First-principles data

According to HSE06, a (001)-oriented LaPdSn surface (Pnma) (film 7.9 angstroms in thickness) has a workfunction of 2.9 eV.
According to HISS, the (110) surface of ZnInSn (F-43m) (4.6 Å film) has a workfunction of 4.2 eV.
At the r²SCAN level, a slab cut parallel to the (001) plane of VPd (with a thickness of about 12 Å) shows a workfunction of 4.8 eV.
At the LDA level, a (110)-oriented VWGeSi3 surface (P4mm) (film 11.3 angstroms in thickness) shows a workfunction of 4.5 eV.
At the HSEsol level, a (100)-oriented Pt2Pd8Bi surface (C2/m) (film 13.8 angstroms in thickness) shows a workfunction of 5.3 eV.
According to LDA, the (100) surface of Au4InSi (P-1) (8.9 Å film) (remark: doubtful: the cells may differ in a second way, such as a distortion that only some of them made, so their differences needn't come from the stated change) has a workfunction of 4.9 eV.
According to PBEsol, a (001) film of Pt5Ni4 (about 8 Å thick ({210} on the underlying cubic axes), with Cu for the outermost Ni) has a workfunction of 5.0 eV.
At the r2SCAN+rVV10 level, a (11-20)-oriented Ni2SnSb surface (P-6m2) (film 7.8 angstroms in thickness) shows a workfunction of 4.8 eV.
At the HSE12s level, a (311)-oriented Cu3Au-type VIr3 surface (film 4.6 angstroms in thickness) shows a workfunction of 5.0 eV.
According to MGGAC, a (001)-oriented Ba4AgGe surface (C2/c) (film 12.3 angstroms in thickness) has a workfunction of 2.3 eV.
At the LDA level, a (10-10)-oriented Hf5In surface (P-62m) (film 14.1 angstroms in thickness) shows a workfunction of 2.9 eV.
According to HSE06, the (010) surface of TiCoSn (Pnma) (8.1 Å film) has a workfunction of 4.1 eV.